DFT results

| crystal | system | theory | remark | result |
|---|---|---|---|---|
| low-cristobalite SiO2(101) (single-silanol coverage: 4.9 nm⁻²) | band of the rock of CH2 bonded to two C (mixed with the rock of CH3 bonded to C; one mode per cell) at the reacting site after the step O-H* + Ru(EtCp)(dmpd) → O-Ru(EtCp)* + Hdmpd (dmpd = 2,4-dimethylpentadienyl), computational cell 1.6 nm² in area | DFT (PBEsol) | not checked against measurements; the product may have lower forms; rough, from few k-points | in-plane IR intensity per cell (x + y) 13 km/mol |
| H-covered In0.5Ga0.5P(001)-2×2 | band of the scissor of PH2 bonded to P (one mode per cell) at the reacting site after the step PH3(g) + H* → PH2* + H2(g) (at a surface P atom; with one H on each dimer), 1.3 nm² cell | rev-vdW-DF2 | not checked against measurements; the product may have lower forms | IIR per cell (E ⊥ surface) 6.1 km/mol |
| Ge(001)-(2×1) surface terminated with hydrogen except at the reaction site | band of the antisymmetric Si-H stretch of SiH3 bonded to Ge (4 modes per cell) at the reacting site after the step Si2H6(g) → SiH3* + SiH3* (at the two atoms of one dimer (bare Ge and bare Ge)), computational cell 2.6 nm² in area | DFT (PBEsol) | not checked against measurements; the product may have lower forms | IIR per cell (E ⊥ surface) 12 km/mol |
| fluorinated monoclinic HfO2(-111), with 18.3 F per nm² | band of the Hf-F stretch of F bonded to Hf (6 modes per cell), computational cell 1.3 nm² in area | DFT (PBEsol) | not checked against measurements | IIR per cell (E ⊥ surface) 200 km/mol |
| H-passivated Si(001)-2×1 | band of the Si-H stretch of SiH bonded to three Si (one mode per cell) at the reacting site after the step BH3(g) + H* → BH2* + H2(g) (at a surface Ge atom next to Si), computational cell 2.4 nm² in area | DFT (PBEsol) | not checked against measurements; the product may have lower forms | IIR per cell (E ⊥ surface) 8.6 km/mol |
| AlN(10-10), with one NH2 on each top Al and one H on each top N | band of the Si-N stretch of NH bonded to Al and Si (mixed with the skeletal bend at Si bonded to three C and N; bend of NH bonded to three Al; one mode per cell) at the reacting site after the step N-H* + SiMe3(NMe2) → N-SiMe3* + HNMe2, 0.9 nm² cell | r2SCAN+rVV10 | not checked against measurements; the product may have lower forms | IIR per cell (E ⊥ surface) 89 km/mol |
| β-Si3N4(0001) with surface densities of 6.0 nm⁻² for NH2 and 6.0 nm⁻² for NH | band of the bend of NH bonded to two Si (3 modes per cell) at the reacting site before the step N-H* + Hf(OMe)4 → N-Hf(OMe)3* + MeOH, computational cell 1.5 nm² in area | DFT (PBEsol) | not checked against measurements | IIR per cell (E ⊥ surface) 30 km/mol |
| H-covered 3C-SiC(001)-2×1 | band of the Si-H stretch of SiH bonded to two C and Si (2 modes per cell) at the reacting site before the step CH3(g) + H* → CH4(g) (at a surface Si atom), computational cell 1.5 nm² in area | DFT (PBEsol) | not checked against measurements | IIR per cell (E ⊥ surface) 19 km/mol |
| hydroxylated α-Al2O3(0001) (15.3 bridging OH/nm²) | band of the bend of CH bonded to two C (mixed with the skeletal bend at CH bonded to two C and Hf; the 4th highest in wavenumber of 7 such; one mode per cell) at the reacting site after the step O-H* + Hf(MeCp)2Me(OMe) → O-Hf(MeCp)2(OMe)* + CH4, computational cell 1.4 nm² in area | rev-vdW-DF2 | not checked against measurements; the product may have lower forms | IIR per cell (E ⊥ surface) 0.0 km/mol |
| pristine Ru(0001) | band of the B-Cl stretch of Cl bonded to B and Ru (mixed with the Ru-B stretch of B bonded to two Cl and three Ru; one mode per cell) at the reacting site after the step BCl3 → BCl2* + Cl*, computational cell 1.0 nm² in area | r2SCAN+rVV10 | not checked against measurements; the product may have lower forms | IIR per cell (E ⊥ surface) 21 km/mol |